Computed values

wurtzite-structure GaN with 8.33% of its cation sites occupied by Lu, (0001) film, equibiaxial strain +1%, one SQS realization (Ga44Lu4N48), single polarization domain
functional: r2SCAN+rVV10
remark: not checked against measurements
piezoelectric stress constant e33: 1.22 C/m2
piezoelectric stress constant e31: -0.41 C/m2
piezoelectric stress constant e15: -0.24 C/m2
effective piezoelectric stress coefficient e31,f of a clamped film: -0.80 C/m2

bare Si(001)-2×1 surface with one P atom occupying the closest equivalent top-layer position that has no bond to the site, reaction SiH2Cl2(g) → SiHCl2* + H* (dissociative adsorption) at the two atoms of one dimer (bare Si and bare Si), 2.36 nm² supercell
functional: HSE06-D3(BJ)//r2SCAN+rVV10
remark: r2SCAN+rVV10 missed its lab check on barriers
activation energy from the adsorbed state: 0.27 eV
apparent barrier referenced to separated reactants: -0.37 eV
backward reaction barrier: 2.19 eV
Ea,overall (largest energy increase from any state to a later one): 0.27 eV

the gas-phase dissociative electron attachment e⁻ + WO(OH) → WO⁻ + OH
functional: r2SCAN-D4//ωB97X-D3(BJ)
remark: not checked against measurements
thermodynamic energy threshold E_thr at 0 K: 4.08 eV

rocksalt Ga0.75Sc0.25N with O on 6.25% of the anion sites and compensating vacancies on 2.08% of the cation sites, zero stress, one Ga35Sc12N45O3 special quasirandom structure (SQS)
functional: r2SCAN+rVV10
effective coordination number around O: 4.8
d_mean(O), bond length: 2.136 Å

the gas-phase reaction BBr → B + Br
functional: a collision-limit estimate on PBE0-D3(BJ)
remark: not checked against measurements
log10 of an upper bound on the high-pressure rate constant in s⁻¹ at 200 °C: -31.7
log10 of an upper bound on the high-pressure rate constant in s⁻¹ at 300 °C: -23.5
log10 of an upper bound on the high-pressure rate constant in s⁻¹ at 400 °C: -17.7

β-Si3N4(0001) facet functionalized with F at 6.0/nm² and NH at 6.0/nm², reaction Si* + F* + Hhfac(g) → Si(hfac)* + HF(g) at a top Si atom (originally bonded to 3 N and 1 F), 1.50 nm² supercell
functional: rev-vdW-DF2//r2SCAN+rVV10
remark: not checked against measurements
reaction energy for uptake of the ligand: 0.70 eV

hexagonal IrSb (space group P6_3/mmc), r2SCAN-relaxed structure
functional: LAK + Boltzmann transport with a constant mean free path
remark: not checked against measurements; the lattice has imaginary phonons at 295 K in one or more functionals
orbital MR (B ⊥ I, Bλ = 100 T nm, three-axis average): 0.61 %
orbital MR (B ⊥ I, Bλ = 1000 T nm, three-axis average): 20 %
three-axis-averaged longitudinal orbital magnetoresistance at Bλ = 100 T·nm: 0.13 %
three-axis-averaged longitudinal orbital magnetoresistance at Bλ = 1000 T·nm: 4.4 %

rock-salt TiN (space group Fm-3m), W on Ti's site
functional: RPBE
remark: not checked against measurements
relaxation volume: 1.1 Å³
slope of the defect formation energy versus biaxial strain in the (001) plane (tensile positive): -27 meV/%
dE_f/dε (uniaxial stress ∥ [100], tensile ε > 0): -11 meV/%

rocksalt MgO, O_i defect, charge -1, spin 1/2, about D3d symmetry, nucleus: Mg with 6 O at 1.85 to 2.25 Å, 1.85 Å from the atom with the most spin, mean of 6 alike
functional: DD-PBE0 on HSE06 geometries
remark: this charge is never the stable one; the isotropic part lacks core polarization
isotropic HFCC of magnesium-25: 3.17 MHz
anisotropic ²⁵Mg hyperfine coupling constant b (A∥ = a + 2b): -0.23 MHz

alpha-quartz SiO2 (space group P3221), Tc on Si's site, charge +2, spin 1/2, about C2 symmetry, nucleus: Si with 4 O at 1.58 to 1.74 Å, 3.28 Å from the atom with the most spin, mean of 2 alike
functional: PBEsol on HSE06 geometries
remark: the isotropic part lacks core polarization
Si-29 contact hyperfine constant: -4.27 MHz
anisotropic ²⁹Si hyperfine constant b (A∥ = a + 2b): -0.98 MHz

diamond-cubic Ge, H_Ge defect, defect charge -3, off-center H resembling an interstitial next to a vacancy, scattering by free carriers excluded, 1e20 defects per cm³, at 300 K within the RTA
functional: HSE06 (partly with r2SCAN force constants) + T-matrix and Boltzmann transport
remark: the same calculation in r2SCAN missed its lab check on dopants that give free carriers; rough, as its electronic state depends on the k-points; rough, as an atom is too loosely held to be harmonic
phonon frequency at 50% thermal conductivity accumulation: 0.85 THz
phonon mean free path (MFP) at which cumulative κ reaches 50% of the total: 890 nm

substitutional vanadium at the Zr site in free-standing monolayer 1T-ZrSe2
functional: rev-vdW-DF2
remark: such values missed their lab check
(1−/2−) charge transition level above the VBM: 0.66 eV
(1−/2−) charge transition level below the CBM: -0.20 eV
(-1/-2) charge transition level relative to the vacuum level: -5.11 eV

SiC (space group F-43m), in shear on (111) along [11-2], other stresses relaxed
functional: DFT-PBEsol
remark: the same calculation in r2SCAN missed its lab check; another distortion may set in much earlier
ideal shear strength (ISS) taken as the first peak in true stress: 26.3 GPa

trifluoroacetylacetone (enol) adsorbed on Si(100)-(2×1), with one H on each dimer atom, intact molecule, surface coverage 0.85 nm^-2
functional: r2SCAN+rVV10
remark: at best metastable, as a reacted form is lower in r2SCAN+rVV10
total Bader charge summed over the adsorbate atoms, net of nuclear charge: -0.04 e
E_vac(after adsorption) − E_vac(before adsorption): -0.23 eV

Cl–H bond cleavage (HCl* → Cl* + H*) on Si-terminated C49-TiSi2(021) in the a < c < b axis setting
functional: harmonic transition-state theory on optB88-vdW//rev-vdW-DF2
remark: the same calculation in rev-vdW-DF2 missed its lab check on barriers
decadic logarithm of the forward rate coefficient in s⁻¹ at 200 °C: 11.6
decadic logarithm of the forward rate coefficient in s⁻¹ at 300 °C: 11.6
decadic logarithm of the forward rate coefficient in s⁻¹ at 400 °C: 11.6
log10 of the backward rate constant in site⁻¹ s⁻¹ at 300 °C and unit coverages: -1.2
log10 of the reactive sticking probability at 300 °C: -0.5

bare Rh(111) vs. a-SiO2 (4.1 OH/nm²), initial uptake of MoCl5 with no inhibitor, precursor pressure of 10 Pa
functional: transition-state theory on optB88-vdW//r2SCAN+rVV10 (no better than guessing on published processes)
remark: r2SCAN+rVV10 missed its lab check on sticking probabilities; first steps on ideal surfaces, not a film's selectivity; one patch of a glass that a learned potential made; the slab has a lower form; this approach missed its lab check on selectivity; uptake on Rh(111) may be too high; uptake on SiO2 may be too low
orders of magnitude by which uptake on Rh(111) is faster than on SiO2 at 250 °C: 0.0
orders of magnitude by which uptake on Rh(111) is faster than on SiO2 at 400 °C: 0.4
orders of magnitude by which uptake on Rh(111) is faster than on SiO2 at 550 °C: 1.0